Computed values

| Compound | Case | Method | Remark | Result |
|---|---|---|---|---|
| bare Co(0001) | surface Co atom (bonded to 9 Co, and to Ti of the adsorbate; level with the adsorbate-free surface's top heavy atom; one of 2 alike) beside the adsorbed product of the step Ti(NMe2)4 → Ti(NMe2)3* + NMe2*, coverage 1.19 per nm² | r2SCAN ΔSCF on r2SCAN+rVV10 geometries | its lab check passed, but had no case like this; the product may have lower forms; about the mean of a spin-split line | core-level Co 2p3/2 binding-energy shift (relative to the substrate's own line) -0.01 eV; initial-state part of the Co 2p3/2 shift (relative to the substrate's own line) -0.14 eV; final-state (screening) part of the Co 2p3/2 shift (relative to the substrate's own line) 0.13 eV |
| Si-terminated bare CoSi2(111) surface (outermost trilayer Si-Co-Si) | surface Co atom (bonded to 7 Si, and to Si of the adsorbate; 0.4 Å below the adsorbate-free surface's top heavy atom) beside reacted SiBr4 (split into Br2Si (on Co and Si) and 2 × Br (on Co and Si)), at a coverage of 0.91/nm² | r2SCAN ΔSCF on r2SCAN+rVV10 geometries | its lab check passed, but had no case like this; other products may be lower | core-level Co 2p3/2 binding-energy shift (relative to the substrate's own line) 0.09 eV; initial-state part of the Co 2p3/2 shift (relative to the substrate's own line) 0.21 eV; final-state (screening) part of the Co 2p3/2 shift (relative to the substrate's own line) -0.12 eV |
| Cu(111) (clean surface) | Co atom (in C6H5CoO; bonded to 6 C, and to 3 Cu of the surface) of the adsorbed product of the step CoCp(CO)2 → Co(C5H5)(CO)* + CO*, at a coverage of 1.14/nm² | RPBE ΔSCF on r2SCAN+rVV10 geometries | not checked against measurements; not fully relaxed in its magnetic state; the product may have lower forms; less sure for a transition metal in a compound | core-level Co 2p3/2 binding-energy shift (relative to Co bonded to 7 C in gaseous CoCp(CO)2, after adding the adsorbate-free surface's work function) -3.15 eV |
| Rh(111) (clean surface) | Co atom (bonded to H and 4 C, and to 3 Rh of the surface) of intact adsorbed CoCp2, at a coverage of 1.01/nm² | RPBE ΔSCF on r2SCAN+rVV10 geometries | not checked against measurements; partly dissociated, with a bond stretched by over 18%; includes a rearrangement of the slab; about the mean of a spin-split line; less sure for a transition metal in a compound | core-level Co 2p3/2 binding-energy shift (relative to Co bonded to 7 C in gaseous CoCp(CO)2, after adding the adsorbate-free surface's work function) -3.66 eV |